| compound | symmetry | case | theory | remark | result | lab value |
|---|---|---|---|---|---|---|
| diamond cubic Si | Fd-3m | Au on Si's site next to interstitial vanadium (V, which isn't a vacancy), charge 0, spin 1, about C3v symmetry, nucleus: Si with 3 Si at 2.34 to 2.41 Å, 1 Au at 2.44 Å and 1 V at 2.74 Å, 2.74 Å from the atom with the most spin, mean of 3 alike | HSE06 hybrid DFT | the isotropic part lacks core polarization | isotropic ²⁹Si hyperfine parameter A_iso 32.4 MHz; axial spin-dipolar term b of the ²⁹Si A-tensor (A∥ = a_iso + 2b) 3.79 MHz | - |
| Al(dmap)Cl adsorbed on Al/Cu-terminated θ-CuAl2(101) | - | dmap: 1-dimethylamino-2-propoxide | RPBE//rev-vdW-DF2 | the same calculation in rev-vdW-DF2 missed its lab check | formation energy with respect to solid Al and gas-phase CH4, H2O, NH3, HCl and H2 2.86 eV | - |
| rearranged form of bare β-Si3N4(0001), after adsorbing 4.0 Cl per nm² | - | reaction Cl(g) → Cl(surface), 1.50 nm² cell | rev-vdW-DF2//r2SCAN+rVV10 | not checked against measurements; a rebuilt layer, which a real surface needn't reach; its edge-sharing tetrahedra may be unusually reactive | avg. reaction energy, zero to current coverage -3.71 eV | - |
| baddeleyite-type HfO2 | - | (N_O + Ti_Hf) complex, charge +2, spin 1/2, on the O site with 3 Hf at a mean 2.08 Å, about C1 symmetry, nucleus: Ti with 6 O at 1.92 to 2.26 Å and 1 N at 2.01 Å, part of the defect, 2.01 Å from the atom with the most spin | HSE06 hybrid DFT | not checked against measurements | ⁴⁷Ti quadrupolar coupling constant -39.8 MHz; EFG asymmetry parameter η 0.45 | - |
| ZrHfO4 | Pc | (Ta_Hf + H_i) complex, polar orthorhombic phase, Hf and Zr in alternate (001) planes, charge -1, C1 symmetry, atom: the defect's H, with 1 Ta, 1 Zr, 3 O and 1 Hf as neighbours | r2SCAN meta-GGA | - | largest principal self-force constant with all other atoms frozen 10.1 eV/Å²; on-site force constant along the intermediate principal axis (all other atoms fixed) 7.62 eV/Å²; on-site force constant along the softest direction (all other atoms fixed) 3.47 eV/Å²; harmonic ZPE(H) − ZPE(D) 73 meV | - |
| the reaction chd* → cyclo[CH2CHCHCHCHCH]* + H* on Rh(111) precovered with 3.0 CH2CHCH2 per nm² | - | 1.01 nm² cell, chd: 1,3-cyclohexadiene | harmonic transition-state theory on rev-vdW-DF2 | this method missed its lab check on clean surfaces' barriers; the layer rearranges into a higher form than its reference, and a lower one may exist; the barrier may be too high, as the path starts above the reactants' lowest state; may be too fast, as any rise to the separated fragments isn't counted | log10 k_fwd (s⁻¹) at 200 °C 10.8; log10 k_fwd (s⁻¹) at 300 °C 11.2; log10 k_fwd (s⁻¹) at 400 °C 11.5 | - |
| initially bare monoclinic WO3(001), after adsorbing 2.8 HCl per nm² | - | 1.08 nm² cell | r2SCAN+rVV10 | - | q_W from Bader analysis before modification, averaged over surface W that will bond to 1 added Cl 3.12 e; mean atoms-in-molecules (AIM) Bader charge after the modification for surface W having 1 added Cl in its coordination shell 3.10 e; d_bb(W–O), mean over intact back bonds, before modification, surface W bonded to 1 added Cl 1.903 Å; final mean length of surviving W–O back bonds at surface W coordinated by 1 added Cl 1.901 Å | - |
| the reaction Ni(CH2CHCH2)2* + H* → Ni(CH2CHCH2)* + CH3CHCH2* on Si-terminated NiSi2(111) precovered with 7.8 H per nm² | - | 1.15 nm² cell | optB88-vdW//rev-vdW-DF2 | the same calculation in rev-vdW-DF2 missed its lab check on clean surfaces' barriers; the layer rearranges into a higher form than its reference, and a lower one may exist; the barrier may be too low, as DFT didn't follow the whole path; DFT didn't follow the whole path | E_TS − E_IS, with the reactants adsorbed separately as the initial state 0.36 eV | - |
| dimolybdenum carbide | No. 60 | Mn-on-C substitution | optB86b-vdW on r2SCAN geometries | not checked against measurements | defect formation energy of dissolved Mn, carbon chemical potential from diamond, Mn from its bulk 4.24 eV | - |
| amorphous In-Ga-Zn oxide (In:Ga:Zn = 3:1:1) | - | O atom (neighbours In at 2.03 Å (which has 6 O), In at 2.05 Å (6 O), In at 2.10 Å (6 O)), defect-free, quenched sample 8 | r2SCAN ΔSCF | not checked against measurements; a learned potential made the glass | ΔE_B(O 1s) with respect to the pristine-film O average -0.60 eV | - |
| O diffusion along the Σ7 (0001) twist grain boundary in hcp Ru | - | - | DFT (PBEsol) | the same calculation in r2SCAN missed its lab check | diffusion activation energy along [3-1-20], including any defect formation 1.39 eV; diffusion activation energy along [-15-40], including any defect formation 1.39 eV; minimum activation energy over directions, referenced to bulk diffusion 0.36 eV; E_a,gb(min) − E_a,bulk + ΔE_seg -0.96 eV | - |
| rutile SnO2 | P4_2/mnm | point defect Pt_Sn, neutral | r2SCAN + T-matrix | not checked against measurements | lowest resonant phonon-scattering frequency, sharp or broad, from the scattering phase shifts 4.2 THz | - |
| bare p(2×2) buckled-dimer (100) surface of germanium modified by adding 3.1 HCl per square nanometer | - | recoil ejection of GeCl from the surface, kick along the outward normal to the group GeCl as a whole, which has 3 Ge-Ge bonds to the surface and whose Ge lies 2.03 Å below the highest atom, 1.28 nm² cell at 0 K | HSE06 on r2SCAN geometries | the same calculation in r2SCAN missed its lab check on differences between elements' cohesive energies | neutral GeCl removal energy at frozen geometry 5.17 eV | - |
| α-cristobalite SiO2(101) surface with 4.9 single silanol groups/nm² | - | reaction O-H* + Si(NMe2)4 → O-Si(NMe2)3* + HNMe2 (first ligand exchange), 1.63 nm² cell | rev-vdW-DF2//r2SCAN+rVV10 | r2SCAN+rVV10 missed its lab check on barriers | barrier height ΔE‡ referenced to the adsorbed reactant state 0.75 eV; relative energy of the TS (separated reactants = 0) -0.15 eV; transition-state energy relative to the adsorbed products 1.32 eV; overall activation energy (maximum energy increase from any state to any later state, including desorption) 0.75 eV | - |
| H interstitial in an amorphous In-Sn mixed oxide (In:Sn = 5:1 by moles of metal) | - | Fermi level at the conduction band minimum, against ½H2 | HISS | a learned potential made the glass; not checked against measurements; some of its traps are shallow in r2SCAN, and may ionise in a larger cell | formation energy spread (1σ) over sites at charge -1 0.62 eV | - |
| reaction Ir(EtCp)(chd)* → Ir(cyclo[C(CHCH3)CHCHCHCH])(chd)* + H* on Ir(211) precovered with 5.5 H per nm² | - | 1.82 nm² cell, chd: 1,3-cyclohexadiene | rev-vdW-DF2 | - | d(C–H) at the transition state for the bond being cleaved 1.41 Å; magnitude of the imaginary frequency at the transition state in the rigid-slab approximation 630 cm⁻¹; net charge on the adsorbate at the saddle point (Bader partitioning) 0.01 e; E_ZPE(TS) − E_ZPE(IS) -0.14 eV | - |
| 4H-SiC | - | point defect Be_Si, on the 2b site with 4 C neighbours at a mean 1.89 Å | HSE06 hybrid DFT | may be too deep; a lower state may be missing; the host's gap may be too narrow | (-/0) acceptor level above the valence band 0.36 eV | SiC (6H, P63mc): defect level above the valence band 0.4 eV (for Be, acceptor, first level, thermal ionisation) |
| the reaction Al(CH3CH(CH2)CH3)(acac)* → Al(CH3CH(CH2)CH3)* + acac* on Al/Ru-terminated RuAl(110) | - | acac: acetylacetonate | rev-vdW-DF2 | this method missed its lab check; DFT didn't follow the whole path | activation energy from the adsorbed reactant 0.88 eV | - |
| reaction Ti(N(CH3)2)3(Cp)* → Ti(CH3NCH2)(N(CH3)2)2(Cp)* + H* on Si-terminated C54-TiSi2(111) precovered with 2.8 (Cp) per nm² | - | 1.82 nm² cell | optB88-vdW//rev-vdW-DF2 | the same calculation in rev-vdW-DF2 missed its lab check on clean surfaces' barriers; it binds differently on the clean surface | change in transition-state energy from the clean surface, with both energies relative to the gas 0.25 eV | - |
| aqueous conversion of [Zn(CH2N5)2(OH)(H2O)]⁻ (tetrahedral, singlet, ligand bound by 2 ring N) to [Zn(CH2N5)2(OH)(H2O)2]⁻ (trigonal bipyramidal, singlet, ligand bound by 2 ring N) | - | balanced by liquid water; ligand, in any protonation state: 5-aminotetrazolate | ωB97M-V/SMD//B3LYP-D4 with 12 explicit outer waters and a learned potential's vibrations | not checked against measurements; unsure by about 10 kJ/mol | ΔG⦵ at 25 °C 7.0 kJ mol⁻¹ | - |
| amorphous oxide with a metal composition of In:Ga:Zn = 2:1:1 | - | O atom (neighbours Ga at 1.88 Å (which has 4 O), Ga at 2.01 Å (4 O), Zn at 2.07 Å (4 O), In at 2.24 Å (5 O); 2.52 Å from the defect) at an O vacancy (charge +2; the missing O was bonded to 2 Ga and 1 Zn; nearest metals Ga at 1.8 Å, Zn at 1.9 Å, Ga at 2.7 Å, Ga at 2.7 Å and Ga at 3.4 Å) | r2SCAN with a full core hole | such values missed their lab check; a learned potential made the glass | O K-edge onset energy relative to that of the same atom in the defect-free cell 0.51 eV; O K-edge absorption centroid shift relative to the same atom without the defect -0.43 eV | - |
| gaseous Mg(iPr)2 | - | name: diisopropylmagnesium | G0W0@ωB97X-D3(BJ)//ωB97X-D3(BJ) | not checked against measurements | E_B of occupied level 8 (numbered from the HOMO, degenerate levels grouped) 14.9 eV; E_B of occupied level 9 (numbered from the HOMO, degenerate levels grouped) 18.4 eV; E_B of occupied level 10 (numbered from the HOMO, degenerate levels grouped) 18.4 eV; E_B of occupied level 11 (numbered from the HOMO, degenerate levels grouped) 21.9 eV; E_B of occupied level 12 (numbered from the HOMO, degenerate levels grouped) 24.0 eV | - |
| ZnTe (F-43m) with Br on 6.25% of the Te sites (1.1×10²¹ cm⁻³) | - | periodic array of neutral dopants, at the undoped r2SCAN+rVV10 lattice, no spin-orbit coupling | HSE06 on r2SCAN geometries | not checked against measurements; the band is ill-defined at some k-points; the mass is rough, as the band is strongly mixed | v_doped/v_undoped (band velocity at the Fermi surface, supercell folding corrected) 0.89 | - |
| polar orthorhombic (Pca21) Hf0.5Zr0.5O2 with Na on 6.25% of the cation sites and compensating vacancies on 4.69% of the O sites | - | stress-free, one quasi-random Hf15Zr15Na2O61 cell, uniform polarization reversal through the tetragonal structure | HSE06 on r2SCAN+rVV10 geometries | not checked against measurements; the tetragonal structure is distorted; the reversed state isn't stable | barrier for reaching the tetragonal structure 5.9 meV per formula unit | - |